transition-state theory on optB88-vdW//r2SCAN+rVV10 run on clean TiN(100), tricarbonyl(trimethylenemethane)ruthenium adsorbed on a full inhibitor layer of 2,2,6,6-tetramethyl-3,5-heptanedione (enol) (bound by Hthd → C11H19O2* + ½ H2; 1.7 per nm²), 1.78 nm² cell (remark: not checked against measurements; with estimated vibrations) finished: log10 of the rate constant for non-dissociative desorption in s⁻¹ at 150 °C = 11.2, log10 of the rate constant for non-dissociative desorption in s⁻¹ at 250 °C = 12.5
transition-state theory on HSE06-D3(BJ)//r2SCAN+rVV10 run on amorphous SiO₂ with 4.1 OH/nm², bis(N,N'-diisopropylacetamidinato)cobalt adsorbed on a full inhibitor layer of (dimethylamino)trimethylsilane (bound by SiMe3(NMe2) + H* → SiC3H9* + C2H7N; 2.8 per nm²), less one molecule per cell,, 1.45 nm² cell (remark: not checked against measurements; one patch of a glass that a learned potential made; the slab has a lower form; with estimated vibrations) finished: log10 of the rate constant for non-dissociative desorption in s⁻¹ at 150 °C = 11.2, log10 of the rate constant for non-dissociative desorption in s⁻¹ at 250 °C = 12.9
transition-state theory on r2SCAN+rVV10 run on bare Cu(111), TiBr4 adsorbed on a full inhibitor layer of butanethiol (bound by BuSH → C4H9S* + ½ H2; 6.1 per nm²), 1.48 nm² cell (remark: not checked against measurements; with estimated vibrations) finished: log10 of the rate constant for non-dissociative desorption in s⁻¹ at 250 °C = 12.7
transition-state theory on optB88-vdW//r2SCAN+rVV10 run on bare tungsten(110), bis(cyclopentadienyl)dihydridomolybdenum adsorbed on a full inhibitor layer of butanethiol (bound by BuSH → C4H9S* + ½ H2; 6.1 per nm²), 1.48 nm² cell (remark: not checked against measurements; with estimated vibrations) finished: log10 of the rate constant for non-dissociative desorption in s⁻¹ at 150 °C = 12.5
transition-state theory on HSE06-D3(BJ)//r2SCAN+rVV10 run on hydroxylated monoclinic HfO2(-111), with 2.3 terminal OH and 2.3 bridging OH per nm², HfCl4 adsorbed on a full inhibitor layer of (dimethylamino)trimethylsilane (bound by SiMe3(NMe2) + H* → SiC3H9* + C2H7N; 3.1 per nm²), 1.31 nm² cell (remark: not checked against measurements; with estimated vibrations) finished: log10 of the rate constant for non-dissociative desorption in s⁻¹ at 150 °C = 12.4
transition-state theory on optB88-vdW//r2SCAN+rVV10 run on bare ruthenium(0001), tetrakis(tert-butoxo)hafnium adsorbed on a full inhibitor layer of (dimethylamino)trimethylsilane (bound by SiMe3(NMe2) → SiC5H14N* + ½ H2; 1.9 per nm²), 1.57 nm² cell (remark: not checked against measurements; with estimated vibrations) finished: log10 of the rate constant for non-dissociative desorption in s⁻¹ at 150 °C = 9.9, log10 of the rate constant for non-dissociative desorption in s⁻¹ at 250 °C = 12.0
transition-state theory on optB88-vdW//r2SCAN+rVV10 run on amorphous Si3N4 with 4.3 NH2 and 4.3 NH per nm², tetrakis(dimethylamido)hafnium adsorbed on a full inhibitor layer of octylphosphonic acid (bound by OctPO3H2 + NH2* → PC8H18O3* + NH3; 4.3 per nm²), less one molecule per cell,, 1.16 nm² cell (remark: not checked against measurements; one patch of a glass that a learned potential made; the reference layer relaxed to a lower form; the slab has a lower form; with estimated vibrations) finished: log10 of the rate constant for non-dissociative desorption in s⁻¹ at 150 °C = 9.4, log10 of the rate constant for non-dissociative desorption in s⁻¹ at 250 °C = 11.2, log10 of the rate constant for non-dissociative desorption in s⁻¹ at 350 °C = 12.5